{"formula": "two H atoms trapped in an O vacancy in low-density amorphous InGaZnO₄ (ρ = 4.75 g/cm³)", "case": "averaged across sites", "xc": "HSE06 (relaxed in HSE06) + transition-state theory with r²SCAN prefactors", "remark": "a learned potential made the glass; not checked against measurements", "log10 hopping rate [s⁻¹], easiest (lowest-Ea) H hop among metals, charge 0, 100 °C": 4.2, "log10 hopping rate [s⁻¹], easiest (lowest-Ea) H hop among metals, charge 0, 250 °C": 6.7, "log10 hopping rate [s⁻¹], easiest (lowest-Ea) H hop among metals, charge 0, 400 °C": 8.1}
{"formula": "oxygen vacancy (V_O) in amorphous indium gallium oxide with In:Ga = 3:1", "case": "averaged across sites", "xc": "HISS + transition-state theory with r²SCAN prefactors", "remark": "a learned potential made the glass; not checked against measurements", "base-10 logarithm of the transition-state-theory rate (per second) for the lowest-barrier vacancy hop, q = +2, 100 °C": 5.8, "base-10 logarithm of the transition-state-theory rate (per second) for the lowest-barrier vacancy hop, q = +2, 250 °C": 7.8, "base-10 logarithm of the transition-state-theory rate (per second) for the lowest-barrier vacancy hop, q = +2, 400 °C": 9.0}
{"formula": "an O vacancy holding one H in amorphous In-Zn oxide (In:Zn = 1:2)", "case": "mean over sites", "xc": "HISS + transition-state theory with r²SCAN prefactors", "remark": "a learned potential made the glass; not checked against measurements; in r2SCAN it would probably ionise first at some sites", "order of magnitude (log10) of the per-second rate of the lowest-barrier hop from H on metal to hydroxyl at 100 °C, charge +1": -6.0, "order of magnitude (log10) of the per-second rate of the lowest-barrier hop from H on metal to hydroxyl at 250 °C, charge +1": -0.6, "order of magnitude (log10) of the per-second rate of the lowest-barrier hop from H on metal to hydroxyl at 400 °C, charge +1": 2.5}
{"formula": "molecular H₂ trapped interstitially in an amorphous In/Ga/Zn oxide, In:Ga:Zn = 1:1:2", "case": "averaged over void-adjacent sites", "xc": "HSE06 + transition-state theory with r²SCAN prefactors", "remark": "a learned potential made the glass; not checked against measurements", "decimal logarithm of the per-second rate of the lowest-barrier step from H₂ to a metal-bonded H plus a hydroxyl group at 100 °C, charge 0": 5.6, "decimal logarithm of the per-second rate of the lowest-barrier step from H₂ to a metal-bonded H plus a hydroxyl group at 250 °C, charge 0": 7.4, "decimal logarithm of the per-second rate of the lowest-barrier step from H₂ to a metal-bonded H plus a hydroxyl group at 400 °C, charge 0": 8.3}
{"formula": "H₂ interstitial in amorphous In-Zn oxide with a cation ratio of In:Zn = 1:5", "case": "averaged over void-adjacent sites", "xc": "HISS + transition-state theory with r²SCAN prefactors", "remark": "a learned potential made the glass; not checked against measurements", "log10 k for the minimum-barrier hop of H₂ to a new site (k in s⁻¹), q = 0, at 100 °C": 2.5, "log10 k for the minimum-barrier hop of H₂ to a new site (k in s⁻¹), q = 0, at 250 °C": 5.3, "log10 k for the minimum-barrier hop of H₂ to a new site (k in s⁻¹), q = 0, at 400 °C": 6.8}
{"formula": "oxygen vacancy (V_O) in amorphous indium gallium zinc oxide with In:Ga:Zn = 10:1:1", "case": "averaged across sites", "xc": "DD-PBE0 + transition-state theory with r²SCAN prefactors", "remark": "a learned potential made the glass; not checked against measurements", "base-10 logarithm of the transition-state-theory rate (per second) for the lowest-barrier vacancy hop, q = +2, 100 °C": 6.3, "base-10 logarithm of the transition-state-theory rate (per second) for the lowest-barrier vacancy hop, q = +2, 250 °C": 8.2, "base-10 logarithm of the transition-state-theory rate (per second) for the lowest-barrier vacancy hop, q = +2, 400 °C": 9.3}
{"formula": "H₂ interstitial in amorphous In-Zn oxide with a cation ratio of In:Zn = 1:1", "case": "averaged over void-adjacent sites", "xc": "HSE06 (relaxed in HSE06) + transition-state theory with r²SCAN prefactors", "remark": "a learned potential made the glass; not checked against measurements", "decimal logarithm of the per-second rate of the lowest-barrier step from H₂ to a metal-bonded H plus a hydroxyl group at 100 °C, charge 0": 7.3, "decimal logarithm of the per-second rate of the lowest-barrier step from H₂ to a metal-bonded H plus a hydroxyl group at 250 °C, charge 0": 8.7, "decimal logarithm of the per-second rate of the lowest-barrier step from H₂ to a metal-bonded H plus a hydroxyl group at 400 °C, charge 0": 9.4}
{"formula": "O vacancy occupied by two H in amorphous In-Ga-Zn oxide with In:Ga:Zn = 4:1:1", "case": "averaged across sites", "xc": "HSE06 (relaxed in HSE06) + transition-state theory with r²SCAN prefactors", "remark": "a learned potential made the glass; not checked against measurements; in r2SCAN it would probably ionise first at some sites; a larger cell would probably lower r2SCAN's barrier at most sites", "log10 of the rate per second for two metal-bound H converting to H₂, lowest-barrier path, charge 0, at 100 °C": -4.0, "log10 of the rate per second for two metal-bound H converting to H₂, lowest-barrier path, charge 0, at 250 °C": 1.1, "log10 of the rate per second for two metal-bound H converting to H₂, lowest-barrier path, charge 0, at 400 °C": 3.9}
{"formula": "amorphous indium gallium zinc oxide (In:Ga:Zn = 3:2:1 in atomic ratio) with interstitial hydrogen", "case": "averaged across sites", "xc": "DD-PBE0 + transition-state theory with r²SCAN prefactors", "remark": "a learned potential made the glass; not checked against measurements; only 14 of 32 sites gave a value; in r2SCAN it would probably ionise first at some sites; a larger cell would probably lower r2SCAN's barrier at some sites", "order of magnitude (log10) of the per-second rate of the lowest-barrier hop from H on metal to hydroxyl at 100 °C, charge -1": 1.3, "order of magnitude (log10) of the per-second rate of the lowest-barrier hop from H on metal to hydroxyl at 250 °C, charge -1": 4.6, "order of magnitude (log10) of the per-second rate of the lowest-barrier hop from H on metal to hydroxyl at 400 °C, charge -1": 6.6}
{"formula": "H₂ interstitial in amorphous In-Zn oxide with a cation ratio of In:Zn = 2:1", "case": "averaged over void-adjacent sites", "xc": "HSE06 + transition-state theory with r²SCAN prefactors", "remark": "a learned potential made the glass; not checked against measurements; only 4 of 8 sites gave a value", "log10 k for the minimum-barrier hop of H₂ to a new site (k in s⁻¹), q = 0, at 100 °C": 0.3, "log10 k for the minimum-barrier hop of H₂ to a new site (k in s⁻¹), q = 0, at 250 °C": 3.7, "log10 k for the minimum-barrier hop of H₂ to a new site (k in s⁻¹), q = 0, at 400 °C": 5.6}
{"formula": "interstitial H in amorphous In-Ga-Zn oxide (In:Ga:Zn = 3:1:1)", "case": "mean over sites", "xc": "HSE06 (relaxed in HSE06) + transition-state theory with r²SCAN prefactors", "remark": "a learned potential made the glass; not checked against measurements; in r2SCAN it would probably ionise first at some sites", "log10 hopping rate [s⁻¹], easiest (lowest-Ea) H hop among metals, charge -1, 100 °C": 3.0, "log10 hopping rate [s⁻¹], easiest (lowest-Ea) H hop among metals, charge -1, 250 °C": 5.7, "log10 hopping rate [s⁻¹], easiest (lowest-Ea) H hop among metals, charge -1, 400 °C": 7.3}
{"formula": "an O vacancy holding two H in amorphous In-Ga-Zn oxide (In:Ga:Zn = 5:1:3)", "case": "mean over sites", "xc": "r²SCAN + transition-state theory", "remark": "a learned potential made the glass; not checked against measurements", "log10 hopping rate [s⁻¹], easiest (lowest-Ea) H hop among metals, charge 0, 100 °C": 3.4, "log10 hopping rate [s⁻¹], easiest (lowest-Ea) H hop among metals, charge 0, 250 °C": 6.3, "log10 hopping rate [s⁻¹], easiest (lowest-Ea) H hop among metals, charge 0, 400 °C": 7.9}
{"formula": "H₂ interstitial in amorphous In-Ga oxide with a cation ratio of In:Ga = 1:5", "case": "averaged over void-adjacent sites", "xc": "DD-PBE0 + transition-state theory with r²SCAN prefactors", "remark": "a learned potential made the glass; not checked against measurements", "log10 k for the minimum-barrier hop of H₂ to a new site (k in s⁻¹), q = 0, at 100 °C": -1.2, "log10 k for the minimum-barrier hop of H₂ to a new site (k in s⁻¹), q = 0, at 250 °C": 2.7, "log10 k for the minimum-barrier hop of H₂ to a new site (k in s⁻¹), q = 0, at 400 °C": 4.8}
{"formula": "oxygen vacancy (V_O) in amorphous indium zinc oxide with In:Zn = 5:1", "case": "averaged across sites", "xc": "HSE06 + transition-state theory with r²SCAN prefactors", "remark": "a learned potential made the glass; not checked against measurements", "base-10 logarithm of the transition-state-theory rate (per second) for the lowest-barrier vacancy hop, q = +2, 100 °C": 5.4, "base-10 logarithm of the transition-state-theory rate (per second) for the lowest-barrier vacancy hop, q = +2, 250 °C": 7.5, "base-10 logarithm of the transition-state-theory rate (per second) for the lowest-barrier vacancy hop, q = +2, 400 °C": 8.7}
{"formula": "oxygen vacancy (V_O) in amorphous gallium zinc oxide with Ga:Zn = 5:1", "case": "averaged across sites", "xc": "DD-PBE0 + transition-state theory with r²SCAN prefactors", "remark": "a learned potential made the glass; not checked against measurements; in r2SCAN it would probably ionise first at most sites; a larger cell would probably lower r2SCAN's barrier at most sites", "base-10 logarithm of the transition-state-theory rate (per second) for the lowest-barrier vacancy hop, q = 0, 100 °C": -14.1, "base-10 logarithm of the transition-state-theory rate (per second) for the lowest-barrier vacancy hop, q = 0, 250 °C": -6.0, "base-10 logarithm of the transition-state-theory rate (per second) for the lowest-barrier vacancy hop, q = 0, 400 °C": -1.5}
{"formula": "an O vacancy holding two H in amorphous In-Ga-Zn oxide (In:Ga:Zn = 1:2:1)", "case": "mean over sites", "xc": "DD-PBE0 + transition-state theory with r²SCAN prefactors", "remark": "a learned potential made the glass; not checked against measurements", "common logarithm of the lowest-barrier rate per second for one of two metal-bound H moving to form a hydroxyl, the other H staying on metal, q = 0, 100 °C": -2.2, "common logarithm of the lowest-barrier rate per second for one of two metal-bound H moving to form a hydroxyl, the other H staying on metal, q = 0, 250 °C": 2.1, "common logarithm of the lowest-barrier rate per second for one of two metal-bound H moving to form a hydroxyl, the other H staying on metal, q = 0, 400 °C": 4.5}